monoclinic BaSrAg₂S₂Se (space group Cm), at 1 GPa by r2SCAN -> lowest zone-center optical phonon frequency (negative if imaginary) 56.65 cm-1, mean clamped-ion dielectric constant 6.196, direction-averaged n(0) 2.489
tetragonal FeIr₃ (space group I4/mmm) by PBEsol -> lowest zone-center optical phonon frequency (negative if imaginary) 135.2 cm-1
tetragonal AgCd₂BO₄ (space group I4̄2m) by WC -> lowest zone-center optical phonon frequency (negative if imaginary) 39.09 cm-1
MoGeO2 (space group C2/m), -3% biaxial strain in the (010) plane, other dimensions held by r2SCAN -> lowest zone-center optical phonon frequency (negative if imaginary) 71.31 cm-1
Y2Fe4Si3Ge (space group Amm2), +1.2% biaxial strain in the (001) plane by PET-OMat-S (machine-learned potential) -> lowest zone-center optical phonon frequency (negative if imaginary) 109.2 cm-1
cubic MgZnSi (space group F4̄3m), on the lattice of MgZnGa by r2SCAN -> lowest zone-center optical phonon frequency (negative if imaginary) 218.7 cm-1, electron-phonon coupling constant λ 0.250, average distance an electron travels between collisions at room temperature 14.64 nm
Na3AuSe2 (space group R-3c) by PBEsol -> lowest zone-center optical phonon frequency (negative if imaginary) 49.44 cm-1, mean clamped-ion dielectric constant 4.954, direction-averaged n(0) 2.226, extraordinary minus ordinary refractive index 0.553
tetragonal ScCo₃Al₂ (space group P4/mmm) by SevenNet-0 (machine-learned potential) -> lowest zone-center optical phonon frequency (negative if imaginary) 116.6 cm-1
Ba2RuH6 (space group Fm-3m) by PBEsol -> lowest zone-center optical phonon frequency (negative if imaginary) 99.13 cm-1
tetragonal Al₆P₅As (space group P4̄m2) by PBEsol -> lowest zone-center optical phonon frequency (negative if imaginary) 76.34 cm-1, mean clamped-ion dielectric constant 8.495, Tr(κ_L)/3 at room temperature 41.81 W/(m K), basal-plane (⊥ c) lattice thermal conductivity at room temperature 48.48 W/(m K), κ_ph ∥ c at room temperature 28.45 W/(m K), orientation-averaged phonon thermal conductivity at room temperature for isotopically pure material 41.81 W/(m K)
tetragonal Rb₄SSe (space group P4/mmm), +1% biaxial strain in the (001) plane, other dimensions held by PET-MAD-S 1.6+D3(BJ) (machine-learned potential) -> lowest zone-center optical phonon frequency (negative if imaginary) 51.60 cm-1
orthorhombic SnGe₄Si (space group Imm2) by LDA -> lowest zone-center optical phonon frequency (negative if imaginary) 62.96 cm-1
Zr2Co2Ag (space group Immm), +1.5% biaxial strain in the (001) plane by r2SCAN -> lowest zone-center optical phonon frequency (negative if imaginary) 107.4 cm-1
trigonal Ga₂AlAs₃ (space group P3m1), +1.2% biaxial strain in the (0001) plane by PET-OMat-S (machine-learned potential) -> lowest zone-center optical phonon frequency (negative if imaginary) 38.37 cm-1
monoclinic Ti₇MnGe₄ (space group C2/m), +0.8% biaxial strain in the (001) plane by PBEsol -> lowest zone-center optical phonon frequency (negative if imaginary) 53.60 cm-1
tetragonal Ag₂CoSnS₄ (space group I4̄2m) by PBEsol (remark: not the ground state) -> lowest zone-center optical phonon frequency (negative if imaginary) 51.05 cm-1